Computed values

| formula | symmetry | system | functional | remark | result |
|---|---|---|---|---|---|
| Al8PAs4Sb3 | #160 | - | PET-MAD-S 1.6 (machine-learned potential) | - | lowest zone-centre optic mode frequency (negative when imaginary) 32.25 cm⁻¹ |
| MgZrCuRh | #111 | - | MACE-MPA-0 (machine-learned potential) | - | lowest zone-centre optic mode frequency (negative when imaginary) 42.93 cm⁻¹ |
| CuTa3Nb2Ru6 | #99 | - | r2SCAN | - | volume per atom 15.3 Å3/atom |
| AgGaO2 | Pna21 | +1% biaxial strain in the (100) plane | PBEsol | doubtful: the gap is so narrow that the bands may be inverted | conduction-band effective mass 0.18 m0 |